Calculated properties

- m-ZrO₂, (0 0 1) slab, 7.8 Å thin film: PBEsol electron affinity 3.31 eV; vs experiment: ZrO2 (phase not stated): electron affinity 2.4 eV